DFT results

Formula, Symmetry, System, Method, Remark, Result
Li adsorbed on free-standing single-layer 2H-MoSe₂, -, -, rev-vdW-DF2, such values missed their lab check, transition level above valence band (+1/0) 1.12 eV; transition level below conduction band (+1/0) 0.37 eV; transition level relative to the vacuum level (+1/0) -4.41 eV
Pd on Pt's site in free-standing monolayer 1T-PtS2, -, -, rev-vdW-DF2, such values missed their lab check, transition level above valence band (0/-1) 1.98 eV; transition level below conduction band (0/-1) -0.22 eV; transition level relative to the vacuum level (0/-1) -4.58 eV
zincblende Ge₀.₅Si₀.₅, -, Au replacing Ge, G₀W₀@r2SCAN + r2SCAN relaxation energies, "spin-orbit coupling matters here, and is left out; less sure for a partly filled d or f shell; not converged with the cell's size; not checked against measurements", transition level above valence band (0/-1) 0.60 eV
low quartz (SiO₂), -, "As replacing Si complexed with the O vacancy, net spin 0 μB at charge +1 and 1 μB at charge 0, in a metastable form at charge +1", HISS, this method missed its lab check, transition level above valence band (+1/0) 5.33 eV; transition level below conduction band (+1/0) 3.64 eV
Mo on Te's site beside a vacancy of Te across the layer in free-standing monolayer 2H-MoTe2, -, -, r2SCAN+rVV10 + SOC, such values missed their lab check, transition level above valence band (0/-1) 0.79 eV; transition level below conduction band (0/-1) 0.24 eV; transition level relative to the vacuum level (0/-1) -4.15 eV; transition level above valence band (-1/-2) 1.23 eV; transition level below conduction band (-1/-2) -0.19 eV; transition level relative to the vacuum level (-1/-2) -3.72 eV
4H-SiC, P63mc, "interstitial B, net spin 0 μB at charge +1 and 1 μB at charge 0, in a metastable form at charge +1", HISS, one charge is never the lowest (negative U); this method missed its lab check, transition level above valence band (+1/0) 2.27 eV; transition level below conduction band (+1/0) 1.41 eV
monoclinic WO₃, "P2₁/c, #14", K at an interstitial site, DD-RSH-CAM, a lower state may be missing; a less sure level; this method missed its lab check, transition level above valence band (+1/0) 3.42 eV; transition level below conduction band (+1/0) 0.47 eV
Pd adsorbed on free-standing monolayer 1T-SnS₂, -, -, HSE06, such values missed their lab check, transition level above valence band (+2/+1) 0.38 eV; transition level below conduction band (+2/+1) 2.15 eV; transition level relative to the vacuum level (+2/+1) -7.07 eV; transition level above valence band (+1/0) 0.91 eV; transition level below conduction band (+1/0) 1.62 eV; transition level relative to the vacuum level (+1/0) -6.54 eV